First-principles data

Mg3Hf3Zr (P63/m), neutral Hf interstitial, 28-atom cell, from the pure elements; HSE (remark: doubtful: it includes the strain energy of another functional's geometry); formation energy: 2.34 eV
EuH2 (Pnma), (001) surface, 10.4 Å film; PBEsol+SOC; surface formation energy: 0.86 J/m2
Zn2Au2Mg3 (Cmmm), neutral gold-site vacancy, periodic cell with 28 atoms; HSE03; electronic DOS in a window of about ±0.4 eV centered on the Fermi energy: 0.258 states/eV per atom
Ba2SiTe4 (Ama2); SCAN; calculated band-gap energy: 1.70 eV
TaGeTe4 (Cmc2_1), atomically thin sheet, 1 ML; DFT-LDA; vacuum work function: 4.56 eV
BiHfSr2O6 (C2/m); GGA-PBEsol; average volume per atom: 14.5 Å3/atom
Mo7V (R-3m); GGA-PBEsol; electronic DOS in a window of about ±0.4 eV centered on the Fermi energy: 0.569 states/eV per atom
TaAu3S4 (P-43m); rSCAN (remark: doubtful: it includes the strain energy of another functional's geometry); E_f: -0.41 eV/atom